Calculated properties

| Compound | Space group | System | Theory | Remark | Result |
|---|---|---|---|---|---|
| InGaZnO4 | P2/m | Re on Ga's site, Ga and Zn ordered in rows, charge +1, spin 3/2, about C1 symmetry, nucleus: O with 1 Re at 1.93 Å and 2 Zn at 1.98 to 2.07 Å, 1.93 Å from the atom with the most spin | DFT-HSE06 | - | ¹⁷O hyperfine coupling (Axx + Ayy + Azz)/3 -9.02 MHz; A_dip(¹⁷O) (A∥ = A_iso + 2A_dip) 5.36 MHz; eQV_zz/h at the ¹⁷O nucleus -4.55 MHz; EFG asymmetry parameter η 0.55; Voronoi spin population of the atom 0.153 electrons; s-projected spin magnetization within the atom's PAW sphere 0.003 electrons |
| O vacancy with added Cl near the amorphous HfO₂/amorphous SiO₂ interface | - | z = 0.3 Å into amorphous HfO₂, with z = 0 at interface 1 | DFT-r2SCAN | one site in one model; not checked against measurements | binding energy of Cl relative to a free Cl atom (positive if bound), charge state +1 before and after binding 4.45 eV; binding energy of Cl relative to a free Cl atom (positive if bound), charge state 0 before and after binding 2.00 eV; Eb(Cl) at EF = EC of a-HfO₂ (vs. free Cl atom, Eb > 0 means bound) 4.41 eV |
| near-interface C dangling bond (three C–Si back bonds) in polar-face 4H-SiC/SiO₂ after S addition | - | 1.0 Å deep in 4H-SiC, interface 2, C-face (0001̄) 4H-SiC/SiO₂ | DFT-HSE06 | one site in one model | net spin moment, q = +1 2 μB; shortest bond length of the S atom, to C, charge state +1 1.671 Å; net atomic charge on the S atom from IAO population analysis, charge state +1 0.46 e; highest Hirshfeld atomic spin density, on S, q = +1 1.02 μB |
| single quintuple layer of In₂Se₂Te in the α-In₂Se₃ type with Se-In-Te-In-Se atomic sheets from the bottom | - | in a form that is polar, but stacked as AbBaC, on its own relaxed lattice | r2SCAN+rVV10 | not checked against measurements | total energy minus that of the polar structure 2.29 meV per 5-atom cell |